## In2AlAs2Sb (Imm2, No. 44), -1.2% [001] uniaxial strain
r2SCAN results
cell length a: 4.330 Å
length of lattice vector b: 4.362 Å
cell parameter along the c axis: 18.15 Å
calculated density: 5.119 g cm⁻³
average nearest-neighbour interatomic distance: 2.603 Å
minimum distance from Al to its nearest neighbors: 2.519 Å

## barium cobalt oxide Ba4Co2O7 (Cmce, No. 64)
PBE+U results
cell length a: 12.79 Å
length of lattice vector b: 5.848 Å
cell parameter along the c axis: 11.63 Å

## Fe (elemental iron) (Fm-3m, No. 225)
PBEsol results
remark: doubtful
cell length a: 3.403 Å
calculated density: 9.411 g cm⁻³
average nearest-neighbour interatomic distance: 2.406 Å
experiment: a = 3.59 Å (γ, fcc); Fe (α, Im-3m): density 7.87 g/cm³

## praseodymium vanadium iron oxide Pr2VFeO6 (P21/c, No. 14)
PBE+U results
cell length a: 5.523 Å
length of lattice vector b: 5.708 Å
cell parameter along the c axis: 9.612 Å
β (conventional cell): 125.0 degrees

## Bi3AlO6 (R3), -3% biaxial strain in the (0001) plane
PBE results
cell length a: 5.651 Å
cell parameter along the c axis: 15.62 Å
calculated density: 8.650 g cm⁻³
average nearest-neighbour interatomic distance: 2.061 Å
minimum distance from O to its nearest neighbors: 1.921 Å
first-shell O bond distance (max.): 1.998 Å

## Zn2SnGeO6 (R3)
LDA results
cell length a: 5.121 Å
cell parameter along the c axis: 13.68 Å
calculated density: 6.705 g cm⁻³
average nearest-neighbour interatomic distance: 1.935 Å

## HfZrN2 (P-6m2)
PBEsol results
cell length a: 3.082 Å
cell parameter along the c axis: 5.774 Å
calculated density: 10.41 g cm⁻³
average nearest-neighbour interatomic distance: 2.281 Å

## zinc-blende ZnS (F-43m), +1% biaxial strain in the (111) plane
r2SCAN results
cell length a: 5.412 Å
calculated density: 4.084 g cm⁻³
average nearest-neighbour interatomic distance: 2.336 Å
minimum distance from Zn to its nearest neighbors: 2.336 Å
first-shell Zn bond distance (max.): 2.346 Å
εzz (z normal to the (111) plane): -0.633 %
experiment: unstrained ZnS (zincblende, F-43m): a = 5.406 Å; unstrained ZnS (β (cubic), F-43m): density 4.1 g/cm³ (theoretical density)